- Ge3C (R-3m), lattice fixed to that of Si3C: PET-OMat-S (machine-learned potential) lowest zone-centre optic mode frequency (negative when imaginary) 17.36 cm⁻¹
- Ag2SnF6 (P-31m): SG4 (remark: doubtful) orientationally averaged electronic relative permittivity εr,∞ 2.968, directionally averaged long-wavelength refractive index 1.723
- K3Li3P2 (R-3m): DFT-PBEsol static dielectric constant κ 16.1
- Rb2HfCl6 (P-3m1), on the lattice of Rb2TiCl6: DFT-PBEsol computed minimum direct band gap 3.960 eV
- Y2GaAl (P4/mmm): DFT-PBEsol atomic volume 22.3 A^3/atom
- Cd2HgZn3S6 (P3m1): DFT-PBEsol incompressibility 67 GPa
- Hf2C (R-3m): AM05 density of states within about 0.2 eV of the Fermi energy 0.573 states/eV per atom, average electron speed at the Fermi level 3.852 10⁵ m/s, Drude plasma energy ħω_p averaged over directions 4.090 eV, unscreened plasma energy in the basal plane 4.334 eV, free-carrier plasma energy in the c direction 3.550 eV, ⟨ρλ⟩ (orientational average) 13.35 10⁻¹⁶ Ω m²
- NbMoNiAl (F-43m): PET-OMat-S (machine-learned potential) lowest zone-centre optic mode frequency (negative when imaginary) 167.0 cm⁻¹
- Hf3Se (Cmcm), lattice fixed to that of Ti3Se: DFT-r2SCAN density of states within about 0.2 eV of the Fermi energy 0.389 states/eV per atom
- Y2SbTe (C2/m): GAM atomic volume 30.5 A^3/atom
- Ti2WSi6 (C222): rSCAN (remark: doubtful: it includes the strain energy of another functional's geometry) E_form -0.46 eV atom⁻¹
- Ca2AuIn (P4/mmm): DFT-HSE06 (remark: doubtful: it relaxed to a cell whose proportions differ from the given one's by over 8%) incompressibility 40 GPa
- BaW2Se6 (C2/m): PET-MAD-S 1.6 (machine-learned potential) lowest zone-centre optic mode frequency (negative when imaginary) 28.83 cm⁻¹
- Pd6AgAu3Sn2 (Cm): MACE-MPA-0 (machine-learned potential) Hill-averaged shear modulus GH 36.55 GPa, aggregate Young's modulus Y (VRH) 100.2 GPa, highest zone-center phonon frequency of the computed cell 169.1 cm⁻¹, E_mix (ref. Pd3Ag2Sn and Pd3Au2Sn, both Cmmm) -4.211 meV atom⁻¹, VRH Poisson's ratio 0.370, aggregate compressional wave velocity VP 3.724 km/s
- Cs2LiTlCl6 (Fm-3m), +1.5% biaxial strain in the (001) plane: HISS computed energy gap 3.41 eV
- InGa3Al4P8 (R3m): DFT-PBEsol atomic volume 20.9 A^3/atom